DFT results

As2GaIn3Sb2 (Pmm2, no. 25) / PBEsol / volume: 29.9 Å³ per atom